Computed values

compound  space group  case  measured  method  remark  calculated band gap [eV]
berlinite AlPO4  P3221  -  AlPO4 (phase not stated): optical gap = 8.1 eV  revPBE  -  5.8
intermetallic CoAuAl3  P3m1  -  -  DFT-LDA  -  0.0
In3GaTe2Se2  P3m1  +2.4% biaxial strain in the (0001) plane, other dimensions held  -  HSE06@PBE  doubtful: a single step from semilocal orbitals may not be sound here  0.4
B3 AlP  -  +0.8% biaxial strain in the (111) plane  unstrained AlP (cubic, F-43m): band gap = 2.42 eV  WC  -  1.4